Computed values

FeTaP2Br2 in P-6m2 / DFT (PBE) / calculated band gap: 0.00 eV
ordered Hf₀.₅Zr₀.₅C in #74 / LAK / density of states within about 0.4 eV of the Fermi level: 0.124 states/eV per atom
B2 TiRu in #221, (110) biaxial strain, ε∥ = +1.6%, ε⊥ = 0 / r2SCAN meta-GGA / lowest optical phonon at the zone centre (negative if imaginary): 207.2 cm⁻¹
GeSSe in #156, -2% uniaxial strain parallel to [11-20] / r2SCAN+rVV10 / density of states within about 0.2 eV of the Fermi level: 0.165 states/eV per atom